With rVV10, we obtain for GeF2 in P212121 a theoretical smallest valence-to-conduction band gap at the same k-point of 4.323 eV.
Calculations on SnGeO₄ in Cmmm, No. 65 (+3% uniaxial strain along [001]) with GW (G₀W₀@PBE) yield a theoretical smallest valence-to-conduction band gap at the same k-point of 1.855 eV.